Simulation summary

Task: estimate the DFT (r2SCAN) result for Ni diffusion along the Σ5(210)[001] STGB in fcc Ag (remark: this method missed its lab check; may depend on the cell's width).
Answer: activation energy including any defect formation (along [001]) 0.87 eV, activation energy including any defect formation (along [1-20]) 0.94 eV, activation energy in the easiest direction minus the bulk's -0.77 eV and activation energy in the easiest direction minus the bulk's, plus the segregation energy -1.06 eV

Q: What does rev-vdW-DF2 give for a bilayer of α-In2Se3 (fourfold side up) on α-In2Se3 (fourfold side down) in AbBcA AcBbA stacking (under a vertical pressure of 4 GPa, sites lettered from the bottom, anions in capitals) (remark: not checked against measurements; a layer's own planes slip at some shifts, so it may keep its form only by symmetry; sensitive to the choice of valence shells)?
A: The energy (enthalpy) relative to AbBcA BaCcB stacking is 404.29 meV per unit cell and the interlayer spacing between the facing atomic planes is 3.311 Å.

Q: What does r2SCAN-D4//ωB97X-D3(BJ) give for the gas-phase ion-pair formation e⁻ + RhCp(CO)2 → Rh(CO)2⁺ + Cp⁻ + e⁻ (remark: not checked against measurements; a ground state's spin is unsure)?
A: The thermochemical threshold energy at 0 K is 10.04 eV.

Q: What does r2SCAN ΔSCF on r2SCAN+rVV10 geometries give for a Ru atom (in C8H10O2Ru; bonded to 6 C, and to 2 Al of the surface) of reacted tricarbonyl(2,3-dimethylbutadiene)ruthenium (split into C8H10O2Ru (on Al and Ru) and CO (on Ru)) on bare RuAl(110) (coverage 1.00 per nm²) (remark: not checked against measurements; other products may be lower; less sure for a transition metal in a compound)?
A: The core-level Ru 3d5/2 binding-energy shift (relative to Ru bonded to 7 C in gaseous Ru(dmbd)(CO)3, after adding the adsorbate-free surface's work function) is -2.88 eV, the initial-state part of the Ru 3d5/2 shift (relative to Ru bonded to 7 C in gaseous Ru(dmbd)(CO)3, after adding the adsorbate-free surface's work function) is -0.40 eV and the final-state (screening) part of the Ru 3d5/2 shift (relative to Ru bonded to 7 C in gaseous Ru(dmbd)(CO)3, after adding the adsorbate-free surface's work function) is -2.48 eV.

Task: estimate the ωB97M-V//r2SCAN+rVV10 result for MeOH adsorbed on hydroxylated rutile SnO2(110), with 4.7 terminal OH and 4.7 bridging OH per nm² (0.78 intact molecules per nm²) (remark: not checked against measurements; depends on the slab's thickness).
Answer: adsorption energy (negative if bound) -0.61 eV

Q: What does optB88-vdW//r2SCAN+rVV10 give for the reaction [C4H9S]* + Hf(OtBu)4 → OtBu* + [C4H9S]Hf(OtBu)3 (Hf(OtBu)4 = tetrakis(tert-butoxo)hafnium) at a full inhibitor layer of butanethiol (bound by BuSH + OH* → C4H9S* + H2O; 3.3 per nm²), less one molecule per cell, on a-HfO2 (6.7 OH/nm²) (lateral cell area: 1.19 nm²) (remark: not checked against measurements; in the adsorbed product the ligand only bridges to the surface; one patch of a glass that a learned potential made)?
A: The reaction energy (from the separated reactants to the adsorbed products) is -0.44 eV.

Q: What does r2SCAN+rVV10 give for a Pca2_1 Hf0.5Zr0.5O2 (011) slab in vacuum (8 cation layers) (polarization along the c axis, alternating Hf/Zr layers, OH⁻ added to the positive side and H⁺ to the negative side, 2 of each per 37 Å² surface cell) (remark: not checked against measurements)?
A: The energy of the crystal that it was cut from relative to the bulk monoclinic (P21/c) phase is 38.7 meV per cation.

Task: estimate the PBEsol + Landauer transport result for the Σ55 (756)[11-2] symmetric tilt grain boundary in fcc Al (remark: the same calculation in r2SCAN missed its lab check).
Answer: specific resistance 0.275 fΩ m², mean electron reflection probability 28.8 % and Landauer conductance per area 1.047 ×10¹⁵ S/m²